Simulation summary

When V3Ag4 (space group P6/mmm) is calculated with DFT-HSE06, the wavenumber of the lowest-lying optical phonon at the Brillouin zone centre (negative if imaginary) is -156.3 cm-1.

We ran PET-OMat-S (machine-learned potential) on ScPdCoIn (space group F-43m) and found that its wavenumber of the lowest-lying optical phonon at the Brillouin zone centre (negative if imaginary) is 130.5 cm-1.

When CrNi2Ag (space group P4/mmm) (at 2.5 GPa) is calculated with MACE-MPA-0 (machine-learned potential), the wavenumber of the lowest-lying optical phonon at the Brillouin zone centre (negative if imaginary) is 95.18 cm-1.

When Ga4C3 (space group R-3m) (biaxial ε_∥ = -0.8%, (0001) plane) is calculated with PET-OMat-S (machine-learned potential), the wavenumber of the lowest-lying optical phonon at the Brillouin zone centre (negative if imaginary) is 93.43 cm-1.

When Ba2Ga3Si (space group P6/mmm) (-3% biaxial strain in the (11-20) plane) is calculated with PET-OMat-S (machine-learned potential), the wavenumber of the lowest-lying optical phonon at the Brillouin zone centre (negative if imaginary) is 62.26 cm-1.

We ran vdW-DF3-opt1 on Ta4WRe (space group P4/mmm) and found that its wavenumber of the lowest-lying optical phonon at the Brillouin zone centre (negative if imaginary) is 73.79 cm-1.

We ran PET-MAD-S 1.6 (machine-learned potential) on CuPb2As3 (space group Cc) (+3% (010) biaxial strain, out-of-plane dimension fixed) and found that its wavenumber of the lowest-lying optical phonon at the Brillouin zone centre (negative if imaginary) is 39.24 cm-1.

We ran PET-OMAD-S (machine-learned potential) on Mg2Hg4Se5Te (space group P3m1) and found that its wavenumber of the lowest-lying optical phonon at the Brillouin zone centre (negative if imaginary) is 10.10 cm-1.